Calculated properties

Within MS0, CaCd₃Se₂Te₂ (space group P3m1, no. 156) is found to have an electron effective mass of 0.15 m_e.
MnNi₆In (space group P4/mmm, no. 123) was studied in GGA-PBEsol, where its formation energy from the elements equals -0.07 eV per atom.
ReRu₂Sb (space group I4/mmm, no. 139) was studied in HISS, where its density of states N(E) averaged over approximately EF ± 0.2 eV equals 0.599 states/eV per atom and its mean magnitude of the group velocity on the Fermi surface equals 4.178 10⁵ m/s.
Within r²SCAN, Cu₂GaFeO₄ (space group P6̄m2, no. 187) is found to have an average volume per atom of 11.1 Å^3/atom.